{"compound": "Co2TaSi2", "space_group": "I4/mmm", "method": "LDA (VWN)", "density of electronic states g(E) within roughly 0.2 eV on either side of the Fermi level [states/eV per atom]": 0.484}
{"compound": "Ag2Pd2Al3", "space_group": "Imm2", "method": "GGA-PBEsol", "mean atomic volume [Å³ per atom]": 15.2}